Relaxed structures from a DFT study of interstitial O near the interface of orthorhombic Hf0.5Zr0.5O2(100) on amorphous SiO2

They can include metastable forms and reference structures, such as a clean host or a free molecule. Learned potentials proposed many of the starting structures, and made any amorphous part.

A periodic cell (Hf50O349Si74Zr50, charge +1, net moment 1 μB), relaxed in HSE06:
523
Lattice="11.3553 11.343 0 -11.2586 11.343 0 0 0 25.8547" pbc="T T T"
O -1.621 7.973 0.017
O -1.561 19.327 0.028
O -0.114 10.256 0.057
O 2.938 17.345 0.143
O -0.045 21.592 0.068
O 2.873 5.997 0.178
O 4.95 7.648 0.241
O -6.345 7.651 0.244
O -4.516 12.414 0.187
O 6.796 12.398 0.181
O 0.338 6.771 0.325
O 7.267 8.838 0.252
O -4.033 8.851 0.279
O -1.947 13.229 0.285
O 9.365 13.218 0.278
O 0.408 18.128 0.317
O -8.842 10.928 0.392
O 2.445 10.917 0.372
O -6.358 15.477 0.417
O 4.954 15.474 0.41
Zr -2.192 4.111 0.958
Hf 1.09 4.965 0.957
Zr -8.837 13.177 0.961
Zr 2.462 13.172 0.956
Zr -2.136 15.468 0.953
Hf 1.154 16.322 0.958
Hf -7.74 9.295 1.068
Hf 3.555 9.29 1.055
Zr -0.014 8.589 1.198
Zr 0.041 19.93 1.215
Zr 4.65 5.842 1.302
Zr -4.471 10.698 1.29
Zr 6.838 10.68 1.284
Zr 4.698 17.181 1.293
Hf -3.078 7.392 1.411
Hf -0.798 11.945 1.442
Hf 10.515 11.944 1.443
Hf -5.341 14.128 1.373
Hf 5.965 14.119 1.365
Hf -3.028 18.739 1.404
O -2.517 10.749 1.764
O 8.795 10.744 1.757
O -7.012 12.961 1.799
O 4.291 12.958 1.787
O -0.342 15.059 1.849
O -0.397 3.701 1.851
O -4.718 6.204 1.879
O 1.856 8.456 1.892
O -4.666 17.549 1.877
O 1.916 19.804 1.896
O 2.021 3.409 2.45
O -5.975 10.093 2.425
O 5.321 10.092 2.409
O -3.563 14.673 2.438
O 7.736 14.668 2.436
O 0.936 1.091 2.465
O 0.978 12.434 2.462
O 2.068 14.745 2.452
O -2.419 5.608 2.596
O -1.396 7.929 2.564
O 3.246 16.929 2.644
O -2.367 16.956 2.593
O -1.353 19.274 2.571
O 3.218 5.59 2.671
O -7.146 7.921 2.672
O 4.154 7.925 2.664
O -0.277 10.23 2.694
O -0.226 21.574 2.701
O -4.778 12.371 2.758
O 6.525 12.365 2.753
O 0.712 6.146 2.939
O 0.756 17.504 2.936
O -3.812 8.682 2.98
O 7.489 8.702 2.957
O -8.282 10.747 3.039
O 3.015 10.749 3.027
O -5.956 15.389 3.012
O 5.343 15.392 3.004
O -1.513 1.628 3.108
O -1.462 12.977 3.11
Zr 0.261 2.849 3.62
Zr 2.424 7.328 3.615
Zr -6.66 11.855 3.624
Zr 4.641 11.852 3.612
Zr 0.309 14.192 3.616
Zr 2.475 18.672 3.618
Zr -4.248 5.119 3.653
Zr -2.037 9.696 3.726
Zr 9.269 9.699 3.724
Zr -4.195 16.463 3.654
Hf 3.436 4.083 4.022
Hf -0.996 6.301 4.016
Hf -5.651 8.595 3.974
Hf 5.654 8.597 3.962
Hf -10.043 10.885 3.986
Hf 1.259 10.884 3.981
Hf -3.302 13.162 4.026
Hf 8 13.159 4.022
Hf 3.482 15.423 4.012
Hf -0.948 17.647 4.02
O -0.954 4.25 4.526
O -5.465 6.541 4.483
O 5.845 6.543 4.478
O 1.267 8.802 4.508
O -3.192 11.109 4.543
O 8.119 11.111 4.539
O -7.733 13.34 4.481
O 3.571 13.339 4.471
O -0.896 15.595 4.532
O 1.315 20.142 4.512
O 0.523 1.286 5.027
O 5.079 10.35 5.028
O 0.57 12.629 5.031
O 2.767 5.823 5.124
O -1.724 8.098 5.058
O -6.229 10.351 5.051
O -3.945 14.91 5.064
O 7.356 14.909 5.061
O 2.814 17.16 5.111
O -1.674 19.443 5.061
O 1.693 3.554 5.234
O -2.826 5.83 5.224
O 1.741 14.894 5.238
O -2.771 17.174 5.228
O -7.348 8.083 5.277
O 3.963 8.085 5.266
O -0.581 10.382 5.274
O -5.05 12.643 5.35
O -0.532 21.725 5.278
O 6.26 12.642 5.353
O 0.201 6.544 5.712
O -4.329 8.835 5.681
O 6.985 8.831 5.666
O -8.814 11.098 5.712
O 2.492 11.101 5.711
O -6.557 15.617 5.714
O 4.749 15.614 5.712
O 0.251 17.885 5.716
O -2.068 13.381 5.757
O 9.233 13.382 5.754
Zr -2.192 4.09 6.294
Zr 4.591 6.353 6.278
Zr 0.089 8.635 6.264
Zr -4.438 10.897 6.291
Zr 6.869 10.891 6.287
Zr -8.939 13.147 6.28
Zr 2.371 13.144 6.281
Zr -2.135 15.434 6.299
Zr 4.633 17.686 6.278
Zr 0.131 19.98 6.266
Hf 1.376 5.147 6.65
Hf -3.173 7.432 6.586
Hf -7.642 9.689 6.619
Hf 3.663 9.687 6.606
Hf -0.877 11.984 6.606
Hf 10.412 11.983 6.605
Hf 1.418 16.479 6.648
Hf -3.12 18.781 6.592
Hf -5.387 14.236 6.662
Hf 5.916 14.231 6.663
O -4.877 6.261 7.12
O 1.935 8.582 7.132
O -4.813 17.599 7.111
O 1.972 19.942 7.149
O -0.354 4.008 7.165
O -2.62 10.861 7.189
O 8.682 10.86 7.193
O -7.114 13.112 7.213
O 4.191 13.112 7.197
O -0.305 15.341 7.187
O 0.826 1.145 7.576
O -1.406 7.974 7.64
O 0.886 12.492 7.598
O -1.351 19.313 7.65
O 3.157 5.676 7.689
O -5.879 10.248 7.696
O 5.416 10.251 7.65
O -3.617 14.791 7.718
O 7.679 14.799 7.722
O 3.194 17.016 7.678
O -2.526 5.707 7.841
O -0.259 10.232 7.823
O -0.228 21.57 7.834
O 1.999 3.41 7.931
O -7.038 7.998 7.88
O 4.285 7.997 7.863
O 2.043 14.753 7.947
O -2.461 17.051 7.857
O -4.735 12.517 7.982
O 6.578 12.522 7.995
O 0.769 6.29 8.334
O -3.774 8.58 8.329
O 7.541 8.596 8.321
O -8.221 10.866 8.341
O 0.816 17.642 8.333
O -1.526 1.788 8.419
O 3.081 10.842 8.366
O -1.469 13.123 8.424
O -5.993 15.34 8.409
O 5.303 15.332 8.422
Zr 0.179 2.918 8.931
Zr -4.356 5.241 8.909
Zr 2.512 7.455 8.87
Zr -2.062 9.75 8.876
Zr 9.238 9.751 8.895
Zr -4.3 16.585 8.903
Zr 2.539 18.774 8.861
Zr -6.512 12 8.958
Zr 4.801 11.996 8.958
Zr 0.242 14.241 8.955
Hf 1.234 10.841 9.141
Hf -10.076 10.863 9.111
Hf -1.086 6.437 9.174
Hf -1.028 17.803 9.198
Hf 3.439 4.075 9.326
Hf -5.58 8.707 9.279
Hf 5.721 8.727 9.278
Hf -3.31 13.279 9.335
Hf 3.488 15.39 9.345
Hf 7.99 13.296 9.352
O 1.225 8.791 9.649
O -5.598 6.639 9.692
O 5.732 6.639 9.676
O 1.325 20.15 9.699
O -0.983 4.379 9.824
O -0.867 15.757 9.876
O -3.008 11.282 9.975
O 8.353 11.309 9.997
O 3.608 13.326 10.001
O -7.673 13.361 10.003
O 0.675 1.264 10.066
O 0.696 12.572 10.11
O 2.751 5.855 10.245
O -1.695 8.178 10.229
O 5.186 10.486 10.24
O 2.803 17.177 10.249
O -1.622 19.532 10.247
O -6.248 10.456 10.337
O -2.881 5.996 10.396
O -0.58 10.397 10.357
O -3.932 15.062 10.397
O 7.359 15.076 10.41
O -2.809 17.337 10.407
O -0.493 21.751 10.388
O -7.411 8.205 10.547
O 3.911 8.225 10.531
O 1.627 3.579 10.611
O -5.044 12.796 10.604
O 6.267 12.814 10.641
O 1.678 14.885 10.631
O -4.286 8.993 10.937
O 7.05 8.987 10.932
O 0.018 6.577 11.003
O -8.981 10.942 10.986
O -6.565 15.69 11.027
O 0.173 18.003 11.026
O -2.147 2.246 11.15
O 2.289 10.865 11.115
O -2.076 13.572 11.125
O 4.721 15.671 11.064
Zr 4.478 6.435 11.428
Zr 0.14 8.683 11.438
Zr -2.256 4.308 11.495
Zr 2.244 12.904 11.516
Zr -9.079 12.951 11.473
Zr -2.207 15.634 11.496
Zr 4.519 17.739 11.469
Zr 0.253 20.093 11.493
Zr -4.513 10.992 11.679
Zr 6.736 10.984 11.687
Hf -1.238 11.779 11.664
Hf 9.998 11.778 11.661
Hf 1.248 5.295 11.841
Hf -3.059 7.579 11.829
Hf 1.263 16.592 11.83
Hf -2.997 18.934 11.829
Hf -7.758 9.647 11.995
O -4.903 6.401 12.149
O 6.407 6.421 12.136
Hf -5.343 14.412 12.061
Hf 5.975 14.406 12.115
O 1.833 8.248 12.27
Hf 3.363 9.512 12.303
O 1.966 19.993 12.439
O 0.274 1.508 12.545
O -0.433 4.018 12.511
O -0.396 15.328 12.525
O 8.439 11.145 12.613
O -2.828 11.177 12.605
O 0.339 12.833 12.61
O 3.034 5.83 12.814
O 2.98 17.267 12.816
O -1.403 8.203 12.873
O -0.33 10.342 12.937
O -1.335 19.572 12.885
O -2.514 5.834 12.991
O -7.85 12.178 12.96
O 3.516 12.368 12.986
O -2.467 17.171 12.986
O -0.326 21.75 12.989
O -6.119 10.394 13.102
O 5.166 10.422 13.076
O -5.194 12.624 13.081
O 6.127 12.638 13.145
O 1.899 3.274 13.236
O -6.672 7.754 13.173
O 4.635 7.777 13.156
O -3.818 15.186 13.206
O 7.516 15.185 13.228
O 1.941 14.631 13.282
Si 0.285 2.875 13.38
Si 0.332 14.213 13.427
Si 6.123 7.277 13.549
O -4 8.321 13.509
O 7.309 8.319 13.519
O -6.76 14.692 13.51
Si -5.18 7.272 13.563
O 4.585 14.799 13.564
O 0.831 5.859 13.763
Si -6.465 11.871 13.764
Si 4.838 11.87 13.791
O 0.795 17.203 13.756
Si -0.952 9.288 14.017
Si -0.977 20.686 14.029
Si -3.478 5.185 14.149
Si -3.451 16.526 14.129
O 2.72 9.869 14.161
Si 2.308 6.133 14.306
Si 2.258 17.456 14.327
Si 3.158 3.504 14.355
Si 3.223 14.849 14.382
O -4.797 6.061 14.61
O -4.775 17.398 14.59
O -8.436 9.79 14.661
O -0.227 2.636 14.838
O 0.33 8.722 14.801
O -0.234 14.005 14.873
O 0.314 20.154 14.851
O 2.926 4.887 15.141
O -2.075 9.599 15.135
O 9.135 9.623 15.128
O 2.934 16.238 15.141
O 2.562 7.448 15.179
Si 1.896 8.932 15.167
O 2.424 18.702 15.334
O 4.815 12.014 15.416
O -6.475 12.09 15.379
O -8.419 13.694 15.448
O -2.612 4.995 15.494
O -7.413 9.577 15.489
O 2.941 13.714 15.497
O -2.589 16.344 15.477
Si 1.77 20.15 15.487
O -10.911 11.597 16.038
O 0.404 11.643 16.013
Si -0.211 1.766 16.194
Si -0.227 13.106 16.216
Si -7.175 13.206 16.355
Si 4.177 13.175 16.386
O -1.812 18.721 16.439
O -1.777 7.35 16.46
O -6.25 14.539 16.526
Si -2.063 8.941 16.632
O -1.781 12.911 16.609
O 9.588 12.963 16.581
O 5.159 14.471 16.556
Si -2.189 20.295 16.618
Si -1.886 5.766 16.736
O 1.813 9.552 16.677
Si -1.899 17.132 16.725
O -0.486 5.012 17.038
O 1.593 20.79 16.958
O -0.499 16.386 17.061
Si 0.582 10.483 17.156
O 0.592 2.653 17.277
O 0.544 13.994 17.322
O -3.808 14.422 17.29
Si 0.395 21.856 17.267
O 7.629 9.121 17.384
O -3.484 9.154 17.428
O -0.816 9.666 17.392
O 7.575 14.357 17.415
O -1.017 21.069 17.44
Si -5.259 14.937 17.739
Si 6.115 14.896 17.79
O -7.611 12.748 17.852
O 3.735 12.744 17.887
Si -2.612 13.52 17.851
Si 8.822 13.489 17.896
Si -0.174 3.818 18.103
O -2.651 5.55 18.128
Si -0.228 15.173 18.121
O -5.21 16.506 18.149
O -2.682 16.939 18.103
O 6.174 16.477 18.159
O 0.932 11.279 18.522
O -10.76 11.435 18.58
O -1.499 3.09 18.715
O 8.336 12.203 18.714
O -3.249 12.314 18.698
O -1.584 14.462 18.685
Si -4.191 8.912 18.896
Si 6.958 8.905 18.877
Si -3.949 5.798 19.019
O -5.734 14.091 19.026
Si -3.975 17.16 19.007
O 5.606 14.082 19.084
O 5.353 9.033 19.184
O -5.803 9.057 19.189
O 0.715 4.346 19.313
O -3.962 7.374 19.285
O 7.235 7.384 19.296
Si -7.04 13.196 19.327
O 0.654 15.675 19.347
Si 4.295 13.186 19.363
O 1.245 6.914 19.713
O 1.33 18.224 19.676
O -3.476 9.957 19.901
O 7.666 9.952 19.874
Si 0.306 10.954 19.977
O -1.234 11.327 19.995
Si -2.815 11.424 19.972
O 0.734 20.73 19.978
O 0.472 9.373 20.133
Si 8.474 11.328 20.053
O -6.594 11.877 20.117
Si 0.279 22.254 20.081
O 4.74 11.871 20.159
O -3.845 5.062 20.446
Si 1.173 5.439 20.376
O -8.169 8.646 20.418
O 9.985 10.974 20.411
O -7.993 14.01 20.371
O 3.339 14.002 20.4
O -3.822 16.406 20.417
Si 1.184 16.77 20.375
O 3.014 8.747 20.461
Si 1.637 19.554 20.548
Si 1.486 8.242 20.61
Si -6.572 8.782 20.613
Si 4.621 8.787 20.633
O 2.648 5.113 20.915
O 2.647 16.417 20.921
O -10.311 11.768 21.188
O 0.998 11.783 21.158
O -6.184 15.659 21.231
O 5.105 15.732 21.23
O -3.252 12.202 21.293
O 7.935 12.226 21.251
Si 3.551 3.897 21.425
O 5.134 7.439 21.371
O -6.034 7.457 21.369
Si 3.601 15.247 21.438
O 0.199 5.49 21.674
O -6.243 9.95 21.69
O 5.028 9.927 21.712
Si -6.586 11.515 21.699
Si 4.705 11.497 21.737
Si -4.684 15.947 21.7
Si 6.615 15.96 21.713
O 0.217 16.886 21.671
O 1.02 7.926 22.129
O 1.088 19.311 22.058
O -4.016 14.596 22.256
O 7.224 14.587 22.276
O -8.008 11.768 22.365
O 3.275 11.757 22.376
Si -4.019 13.001 22.43
Si 7.238 12.994 22.449
O -5.52 12.415 22.51
Si -9.576 11.98 22.594
Si 1.708 11.991 22.576
O 5.753 12.382 22.59
Si 0.439 6.59 22.847
O -4.772 17.109 22.826
Si 0.499 17.996 22.823
O -4.795 5.758 22.863
Si -5.805 7.026 22.913
Si 5.448 7.01 22.902
O 3.328 3.656 23.017
O 3.394 15.004 23.032
O 1.371 2.107 23.189
O 1.417 13.466 23.174
O -0.921 6.726 23.697
O 4.09 6.655 23.684
O -10.057 10.894 23.704
O 1.206 10.913 23.686
O 4.16 18.047 23.654
O -0.847 18.13 23.698
O -5.102 8.219 23.775
O 6.161 8.206 23.754
O -3.195 12.738 23.801
O 8.116 12.734 23.789
O 1.68 17.605 23.836
O 1.61 6.201 23.875
Si 2.491 2.841 24.143
Si 2.537 14.184 24.141
Si 2.822 6.929 24.682
Si 2.895 18.301 24.663
O -7.952 13.082 24.979
O 3.34 13.074 24.976
O 2.665 8.458 25.175
O 2.738 19.823 25.18
Si -1.12 6.429 25.29
Si -5.408 8.679 25.273
Si 5.883 8.67 25.258
Si -10.152 11.086 25.287
Si 1.133 11.092 25.272
Si 7.982 13.235 25.292
Si -3.33 13.25 25.298
Si -1.053 17.791 25.284
O 1.863 3.572 25.504
O -0.627 4.786 25.549
O 1.914 14.918 25.504
O -0.564 16.148 25.542
O 5.215 10.094 25.646
O -6.08 10.102 25.658
O 7.496 14.735 25.659
O -3.811 14.752 25.661
O 0.598 1.208 25.801
O -2.663 5.886 25.845
O 0.635 12.556 25.799
O -2.602 17.241 25.834
